Simulation summary

Within r2SCAN+rVV10, a surface As atom (bonded to 2 Ga and In, and to F of the adsorbate; 0.7 Å below the adsorbate-free surface's top heavy atom) beside reacted SF6 (split into F3S (with no bond to the surface), F (on In), F (on As) and F (on Ga)) on bare, unpassivated (110) In<sub>0.5</sub>Ga<sub>0.5</sub>As (coverage 0.69 × 10¹⁴ cm⁻²) (remark: the alloy is an ordered stand-in; other products may be lower) is found to have a d<sub>min</sub>(As–Ga) of 2.44 Å, a maximum bond distance r<sub>max</sub>(As–Ga) of 2.52 Å, an As-In bond distance of 2.68 Å and an arsenic–fluorine bond distance to the adsorbate of 1.79 Å.